[PW6B95-D3(BJ)//ωB97X-D3(BJ)] gaseous Ni(CH3N(CH3)NH)Cp: S–T gap (E_triplet − E_singlet) = 17.8 kJ mol⁻¹
[HSE06] monoclinic InAl7N8 (Cm), Al-site Be (Be_Al), ordered compound, not a random alloy, Wyckoff site 4b, 4 × N at d_avg = 1.89 Å (remark: a further charge may be stable; not checked against measurements): most positive thermodynamically stable charge state = 1 e
[rev-vdW-DF2] reaction Ni(acac)2* → Ni(CH3C(O)CC(CH3)O)(acac)* + H* on Al/Ni-terminated NiAl(110) precovered with 4.9 C2H5 per nm², 1.64 nm² cell, acac: acetylacetonate (remark: this method missed its lab check on clean surfaces' barriers; it binds differently on the clean surface): transition-state energy relative to that on the clean surface, both referenced to the gas phase = 1.34 eV
[r²SCAN] cubic AlSb, Al-site P (P_Al), +1 charge state with 1 unpaired e⁻: smallest eigenvalue of the on-site force-constant matrix of P = 6.8 eV/Å², intermediate principal on-site spring constant k_mid of phosphorus = 6.8 eV/Å², largest eigenvalue of the on-site force-constant matrix of P = 7.3 eV/Å²
[r²SCAN] quartz (SiO2) (P3221), Ga–S defect pair (Ga_Si–S_O), most stable configuration of each charge state (remark: not checked against measurements): relaxation volume for q = -1, EF at the VBM = 30.7 Å^3, relaxation volume for q = -1, EF at the CBM = 15.8 Å^3, dΔE_f/dε for (001) in-plane biaxial strain (positive in tension), q = -1, εF = 0 at the VBM = -139 meV/%, minimum ∂E_form/∂ε over orientations, uniaxial tension along [100] with lateral relaxation, charge state -1, Fermi level at Ev = -94 meV/%, maximum strain derivative of the defect formation energy over orientations, uniaxial tension along [100], charge state -1, Fermi level at the VBM = -23 meV/%
[r²SCAN] W (Im-3m), ordered alloy with Ti substituting for 1 of 16 W atoms, neutral W15Ti supercell, space group Pm-3m, uniaxial tension along [100], transverse stresses relaxed: spacing of the W-W neighbours stretched most by the load at 0% strain in tension = 3.169 Å, spacing of the W-W neighbours stretched most by the load at 1% strain in tension = 3.202 Å, spacing of the W-W neighbours stretched most by the load at 2.5% strain in tension = 3.251 Å, spacing of the W-W neighbours stretched most by the load at 5% strain in tension = 3.334 Å, spacing of the W-W neighbours stretched most by the load at 7.5% strain in tension = 3.417 Å, spacing of the W-W neighbours stretched most by the load at 10% strain in tension = 3.502 Å
[ωB97X-D3(BJ)] gas-phase abstraction by O from Ir(N,N'-dimethylacetamidinate)(CO)2, giving Ir(CH3NC(CH3)NCH2)(CO)2 + OH, Me-amd: N,N'-dimethylacetamidinate: entropy of activation along the spin-triplet route from free reactants at 298 K (1 bar standard state) = -148.9 J/(mol K), zero-point energy contribution to the activation enthalpy relative to the separated reactants on the triplet pathway = -7.7 kJ mol⁻¹
[rev-vdW-DF2] Langmuir–Hinshelwood step Mo(acac)2* + O* → Mo(acac)* + CH3C(O)2CHC(CH3)O* over Mo(111), acac: acetylacetonate (remark: this method missed its lab check): Ea relative to separately adsorbed reactants = 1.47 eV
[HSE06 (relaxed in HSE06)] intact O2 molecule in the interstitial space of amorphous In–Ga–Zn oxide (In/Ga/Zn = 3/1/1) (remark: a learned potential made the glass; not checked against measurements, and a related check on crystals missed): standard deviation over sites beside voids of the effective correlation energy U = 0.38 eV
[ωB97X-D3(BJ)] gas-phase reaction MoOCl4 + Si(OCH3)(OSiH3)3 → MoO(CH3O)Cl3 + SiCl(OSiH3)3, second reactant: a molecular model of a methoxy group; surface modeled: silica: change in entropy from reactants to products at 298 K and 1 bar = -0.1 J/(mol K)
[harmonic transition-state theory on optB88-vdW//rev-vdW-DF2] H elimination from adsorbed SiHI3 to adsorbed SiI3 on Si-terminated ZrSi2(021) (lattice axes c < a < b) (remark: the same calculation in rev-vdW-DF2 missed its lab check on barriers; the path may rise further; only an estimate, as no saddle converged): log10 k_fwd (s⁻¹) at 200 °C = 11.5, log10 k_fwd (s⁻¹) at 300 °C = 11.6, log10 k_fwd (s⁻¹) at 400 °C = 11.8, log₁₀(k_−1/s⁻¹), reverse step, per site with θ = 1 for each reacting adsorbate, T = 300 °C = 0.6, log10 γ at 300 °C, γ = reaction probability per gas-surface collision = 0.0
[r2SCAN+rVV10//rev-vdW-DF2] the reaction RuCl2(CO)3* → RuCl(CO)3* + Cl* on Ru(0001) precovered with 7.9 CO per nm², 1.02 nm² cell (remark: the same calculation in rev-vdW-DF2 missed its lab check on clean surfaces' barriers): activation energy (Ea) relative to the adsorbed reactant state = 0.31 eV, apparent activation energy relative to the gas-phase reactant = -2.90 eV, transition-state energy relative to that on the clean surface, both referenced to the gas phase = 2.45 eV
[binary-encounter-Bethe (BEB) theory on G0W0 levels//ωB97X-D3(BJ)] gaseous CuCl(C2H4), name: chloro(ethylene)copper (remark: not checked against measurements): total cross section for ionization by electron impact at 10 eV = 0.0601 Å², total cross section for ionization by electron impact at 12 eV = 0.639 Å², total cross section for ionization by electron impact at 15 eV = 1.80 Å², total cross section for ionization by electron impact at 20 eV = 3.90 Å², total cross section for ionization by electron impact at 30 eV = 7.29 Å², total cross section for ionization by electron impact at 50 eV = 10.5 Å²
[r²SCAN] gallium zinc oxide (amorphous, 2 Ga per 1 Zn), O atom (bonded to 2 Ga and 1 Zn; 3.35 Å from the defect) at an O vacancy (charge 0; the missing O was bonded to 2 Ga and 1 Zn; nearest metals Zn at 1.6 Å, Ga at 1.7 Å, Ga at 2.4 Å, Ga at 3.1 Å and Ga at 3.2 Å) (remark: such values missed their lab check; a learned potential made the glass; the sign means little, as η is near 1): C_Q (e²qQ/h) of ¹⁷O = 5.16 MHz, EFG asymmetry parameter η = 0.91
[r²SCAN] CoSi (P213), P trapped at a vacancy of Co, P next to 6 Co and 4 Si, one Si atom moved from its own site to a site of Co (remark: not checked against measurements): binding energy of interstitial phosphorus to the vacancy excluding ZPE (positive for attraction) = 3.38 eV, ZPE-corrected binding energy of interstitial phosphorus to the vacancy (positive for attraction) = 3.39 eV
[transition-state theory with Eckart tunneling on r2SCAN-D4//ωB97X-D3(BJ)] the gas-phase reaction HfCpCl3 + SiH3NHSiH3 → Hf(N(SiH3)2)Cl3 + CpH, second reactant: a molecular model of an imide bridge; surface modeled: silicon nitride (remark: not checked against measurements; another of the model's groups binds in the highest saddle, which may lie too low): log10 of the high-pressure-limit rate constant (cm³ molecule⁻¹ s⁻¹) at 200 °C = -27.7
[HSE06+D3(BJ)//r2SCAN+rVV10] Zn_n cluster (n = 2) on a 4H-SiC(0001) slab with all top Si atoms singly H-terminated, lowest-energy structure found, unreacted with the surface (remark: the same calculation in r2SCAN+rVV10 missed its lab check): energy gain per atom on clustering of isolated adatoms (positive if clustering is favourable) = 0.05 eV, single-atom removal energy, referenced to an isolated adatom on the surface = 0.11 eV, per-atom atomisation energy of the adsorbed cluster into gas-phase atoms, leaving the clean slab = 0.29 eV
[LDA] Ce-substituted perovskite CaTiO3 (1 Ce on Ti sites per 8 formula units), stress-free cell, P1, pseudocubic setting with a ≤ b ≤ c (remark: not checked against measurements; the cell is polar, so this may be a frozen ferroelectric's response; includes local shifts around the defects): ionic polarisation (point-charge model, formal valences) = 12.3 μC cm⁻²
[transition-state theory with Eckart tunneling on ωB97M-V//ωB97X-D3(BJ)] reaction of SiHCl2F with HF to form SiHClF2 and HCl in the gas phase (remark: this method missed its lab check on rates): log10(k∞/k_coll) at 100 °C = -18.2, log10(k∞/k_coll) at 200 °C = -15.2, log10(k∞/k_coll) at 300 °C = -13.3, log10(k∞/k_coll) at 400 °C = -11.9
[DD-PBE0 on HSE06 geometries] wurtzite AlN, Ti–H defect pair (Ti_Al–H_i), charge +1, spin 1/2, about Cs symmetry, nucleus: Al with 4 N at 1.86 to 1.98 Å and 1 H at 2.08 Å, 3.07 Å from the atom with the most spin (remark: this charge is never the stable one; the isotropic part lacks core polarization): isotropic component of the aluminum-27 hyperfine interaction = 7.85 MHz, ²⁷Al dipolar hyperfine coupling b (A∥ = a_iso + 2b) = 0.49 MHz
[LAK on r2SCAN geometries] gallium zinc oxide (amorphous, 5 Ga per 1 Zn), O atom (bonded to 3 Ga at 1.86 to 1.95 Å), non-defective cell, melt-quench realization 3 (remark: such values missed their lab check; a learned potential made the glass): C_Q (e²qQ/h) of ¹⁷O = 5.62 MHz
[r2SCAN on r2SCAN+rVV10 geometries] bare, distorted (100) surface of cubic TaN, intact adsorbed pyrrole, adsorbate coverage of 0.65 per nm² (remark: the thin slab distorts; the surface is metastable, as it has a lower form): work function Φ of the adsorbate/substrate system = 3.03 eV
[r²SCAN] cubic Ge (Fd-3m), decohesion between adjacent (111) planes, bulk interplanar distance at the cut d = 2.46 Å (remark: on a k-mesh that may miss the band edges): theoretical Eg with the two halves rigidly pulled apart by 0.15 Å = 0.24 eV, theoretical Eg with the two halves rigidly pulled apart by 0.3 Å = 0.18 eV, theoretical Eg with the two halves rigidly pulled apart by 0.45 Å = 0.12 eV, theoretical Eg with the two halves rigidly pulled apart by 0.6 Å = 0.06 eV, theoretical Eg with the two halves rigidly pulled apart by 0.8 Å = 0.00 eV, theoretical Eg with the two halves rigidly pulled apart by 1.05 Å = 0.00 eV
[HISS] missing O atom with N added, near the boundary of amorphous HfO2 on amorphous In3GaZn2O8, 0.5 Å from interface 2 on the amorphous In3GaZn2O8 side (remark: one site in one model; the defect moves or rebonds away from this site; a lower structure may be missing; not checked against measurements): N binding energy with EF at the valence band edge of a-In3GaZn2O8 (free-atom reference, positive = bound) = 7.61 eV, binding energy of N relative to a free N atom (positive if bound), Fermi level at midgap of amorphous In3GaZn2O8 = 2.83 eV